PbCuScS₃ in Cmcm, #63 by DFT (r2SCAN) -> formation enthalpy -1.22 eV atom⁻¹
BaLa₂ZnO₅ in I4/mcm, #140 by DFT (PBEsol) -> net magnetization 0.00 μB per atom